Simulation summary

| crystal | space group | system | theory | E_strained − E_unstrained [meV atom⁻¹] | average in-plane stress (tensile positive) [GPa] |
|---|---|---|---|---|---|
| GaBAs2 | P3m1, #156 | biaxial ε_∥ = +1.2%, (0001) plane | PET-OMAD-S+D3(BJ) (machine-learned potential) | 3.281 | 2.421 |